MACE-MPA-0+D3(BJ) (machine-learned potential) predicts that CuAuAl$_{2}$S$_{4}$ (space group I-4) (remark: doubtful: the cell and its end members may not have kept one structure) has a mixing enthalpy with respect to I-42d CuAlS$_{2}$ and I-42d AuAlS$_{2}$ of 6.140 meV per atom.